Computed values

bare copper(100), reaction MoOCl4 → MoOCl3* + Cl*, lateral cell area: 1.01 nm² / RPBE//r2SCAN+rVV10 (remark: not checked against measurements) / reaction energy (from the separated reactants to the adsorbed products): -1.14 eV
GaAs(110) with one OH on each surface Ga atom and one H on each surface As atom, Cl atom (in Cl3Hf; bonded to Hf; Cl-Hf 2.43 Å; one of 2 alike) of the adsorbed product of the step O-H* + HfCl4 → O-HfCl3* + HCl, adsorbed at a surface density of 0.74 × 10¹⁴ per cm² / HSE06 ΔSCF on r2SCAN+rVV10 geometries (remark: its lab check passed, but had no case like this; the surface is metastable, as it has a lower form; the product may have lower forms) / core-level Cl 2p3/2 binding energy (from the vacuum level of the adsorbate-free surface, calibrated to one measured line): 203.29 eV
SiCl₃OC(CH₃)(CHC(CH₃)(O))* → SiCl₂OC(CH₃)(CHC(CH₃)(O))* + Cl* on the Ru/Si-terminated (110) surface of CsCl-type RuSi / RPBE//rev-vdW-DF2 (remark: a lower, chelated state may have been missed; the reactant is unbound in this method, so this means little) / activation barrier from the adsorbed reactant: 1.16 eV
As-site-doped GaAs (F-43m) with 3.4×10²⁰ Ge atoms per cm³ (1.56% of that sublattice), neutral dopants in a periodic supercell, undoped r2SCAN lattice parameters, without SOC / TASK on r2SCAN geometries (remark: not checked against measurements) / Fermi level below the valence band edge (undoped host with as many holes in rigid bands): 0.151 eV / density of states at the Fermi level (undoped host with as many holes in rigid bands): 3.5e+21 per eV per cm³